Computed values

CaPtGe(001) (space group P2<sub>1</sub>/c), 13.9-Å-thick slab by HISS (remark: doubtful: it includes the strain energy of another functional's geometry) → surface energy γ 1.42 J/m²